PBEsol run on Mn at the (10-11)[1-210] symmetric tilt grain boundary in hcp Ru, one solute atom per 0.66 nm² (remark: the same calculation in r2SCAN missed its lab check) finished: solute segregation energy to the lowest-energy site from a substitutional site in bulk Ru (negative if bound) = -0.32 eV